Formula	Space group	System	Theory	Density of states within about 0.2 eV of the Fermi energy [states/eV per atom]
VNi5	C2/m	(110) surface, 12.5 Å film	r2SCAN	1.017